Calculated properties

Formula & Symmetry & Method & Formation energy [eV/atom] \\
\hline
Ga$_2$SbTe$_4$ & #87 & HSE & -0.2 \\